According to r2SCAN ΔSCF, a Ga atom (with a share of the trapped electrons; neighbours O at 1.85, 1.93 and 2.05 Å; nearest metal Zn at 2.54 Å; 1.77 Å from the defect) at an O vacancy holding one H (charge -1; as H on metal; the missing O was bonded to 2 Ga and 2 Zn; nearest metals Ga at 1.8 Å, Zn at 2.1 Å, Zn at 2.1 Å, Ga at 2.4 Å and Ga at 3.3 Å) in amorphous Ga-Zn oxide (Ga:Zn = 2:1) (remark: not checked against measurements; a learned potential made the glass; metals trap two of the electrons; includes a lasting rearrangement of the glass; without the cell's charged background, about 0.2 eV higher per unit of positive charge) has a core-level Ga 2p binding-energy shift (relative to its element's mean in the defect-free film) of -0.74 eV.